Al3Sc2YN6 (C2, monoclinic) by GGA-PBEsol -> E_form -1.53 eV atom⁻¹
MnFePd (P3m1) by GGA-PBE (remark: not the ground state) -> E_form 0.04 eV atom⁻¹